{"compound": "tetragonal Tl2CdSnTe4(1 1 0) surface", "space_group": "I-42m", "method": "r2SCAN", "remark": "may be polar", "surface formation energy [J/m^2]": 0.41}
{"compound": "monoclinic NaLa5Mg4W4O24(1 1 0) surface", "space_group": "Cm", "method": "r2SCAN", "surface formation energy [J/m^2]": 1.06}
{"compound": "cubic Mg2C(1 1 1) surface", "space_group": "Fm-3m", "method": "r2SCAN", "surface formation energy [J/m^2]": 0.97}
{"compound": "anti-ThCr2Si2-type Gd2BiO2(0 0 1) surface", "method": "r2SCAN", "surface formation energy [J/m^2]": 1.03}
{"compound": "monoclinic Bi2OF4(0 1 0) surface", "space_group": "C2/c", "method": "r²SCAN+rVV10", "surface formation energy [J/m^2]": 0.54}
{"compound": "Y3Ge4", "space_group": "Cmcm", "system": "(001) surface", "method": "r2SCAN", "remark": "perhaps lowered by a distortion", "surface formation energy [J/m^2]": 0.92}
{"compound": "hexagonal Co4Ni3(10-10) surface", "space_group": "P63/m", "method": "r²SCAN+rVV10", "surface formation energy [J/m^2]": 2.89}
{"compound": "monoclinic Ca2Mn3O8(3 1 -1) surface", "space_group": "C2/m", "method": "r²SCAN+U", "surface formation energy [J/m^2]": 1.02}
{"compound": "Nb2O2(Se2O5)(SeO3)2", "space_group": "Pc", "system": "(100) surface", "method": "r2SCAN", "remark": "may be polar", "surface formation energy [J/m^2]": 1.00}
{"compound": "monoclinic GaCrO3(1 1 0) surface", "space_group": "C2/c", "method": "r²SCAN+U", "surface formation energy [J/m^2]": 1.39}
{"compound": "BaTe3", "space_group": "P-421m", "system": "(100) surface", "method": "r2SCAN", "surface formation energy [J/m^2]": 0.27}
{"compound": "rhombohedral CsBeCl3(22-43) surface", "space_group": "R3m", "method": "r²SCAN+rVV10", "surface formation energy [J/m^2]": 0.23}
{"compound": "monoclinic NaTl3Th2Te6(0 0 1) surface", "space_group": "C2/m", "method": "r²SCAN+rVV10", "surface formation energy [J/m^2]": 0.30}
{"compound": "trigonal Sc2In4O9(01-11) surface", "space_group": "P-3c1", "method": "r2SCAN", "surface formation energy [J/m^2]": 1.54}
{"compound": "hexagonal Rh7B3(10-10) surface", "space_group": "P63mc", "method": "r2SCAN", "surface formation energy [J/m^2]": 2.18}
{"compound": "rhombohedral Li3PrS3(11-23) surface", "space_group": "R-3", "method": "r2SCAN", "surface formation energy [J/m^2]": 0.45}